First-principles data

BeGa2Ni [P4mm] by r2SCAN → volume per atom 13 Å^3/atom